First-principles data

| crystal | system | theory | remark | result |
|---|---|---|---|---|
| F-covered 4H-SiC(000-1) with one adatom bound to each topmost C | etch step (*Si)3CF + HF(g) → (*Si)2CHF + *SiF (HF breaking the C-Si back bond), 0.98 nm² surface cell | r²SCAN+rVV10 | on the hexagonally stacked one of this polytype's two terraces | theoretical pre-reaction bandgap of the thin slab with surface states 2.13 eV |
| Cl/NH-terminated β-Si3N4(0001) (6.0 Cl/nm², 6.0 NH/nm²) | etch step (*N)2(*NH)SiCl + HF(g) + H2O(g) → (*N)2(*NH)SiF + HCl(g) + H2O(g) (HF replacing Cl, with H2O as the proton's relay), 1.50 nm² surface cell | HSE06-D3(BJ)//r²SCAN+rVV10 | one edge is a state of the slab's back | theoretical pre-reaction bandgap of the thin slab with surface states 4.97 eV; highest occupied level of the slab relative to the vacuum level before reaction -7.06 eV; lowest unoccupied level of the slab relative to the vacuum level before reaction -2.09 eV; theoretical thin-slab bandgap (transition state, surface states included) 4.97 eV; theoretical electronic band gap of the thin slab model at the end of the step, including surface states, with any evolved gas removed 4.97 eV; slab HOMO energy vs. vacuum after reaction, with any gas-phase product removed -7.06 eV |
| H-terminated Ge(110) (one H per surface Ge atom) | etch step (*Ge)(*GeH)2GeH + H2O(g) → (*GeH)2GeH(OH) + *GeH (H2O breaking the Ge-Ge back bond), 1.36 nm² surface cell | HSE06-D3(BJ)//r²SCAN+rVV10 | its k-points omit Γ, so the gap may be too wide; the product has a lower form | theoretical thin-slab energy gap with the products still on the surface, taking surface states into account 2.48 eV |
| α-cristobalite SiO2(101) with 4.9 NH2 per nm² | etch step (*O)2Si(OH)2 + H2O(g) → (*O)Si(OH)3 + *OH (H2O breaking the Si-O back bond; once the site has reacted with 1 H2O), 1.63 nm² cell | HSE06-D3(BJ)//r²SCAN+rVV10 | the surface is metastable, as it has a lower form | theoretical pre-reaction bandgap of the thin slab with surface states 6.25 eV; highest occupied level of the slab relative to the vacuum level before reaction -7.06 eV; lowest unoccupied level of the slab relative to the vacuum level before reaction -0.82 eV; theoretical thin-slab bandgap (transition state, surface states included) 6.22 eV; theoretical thin-slab energy gap with the products still on the surface, taking surface states into account 5.71 eV |